Computed values

Within PET-OMAD-S (machine-learned potential), Hg2ZnTe3 [C2, no. 5] is found to have a volume per atom of 28.5 Å³ per atom. Within DFT (PBEsol), Y2ScAl2InN6 [C2/m] is found to have a volume per atom of 11.6 Å³ per atom.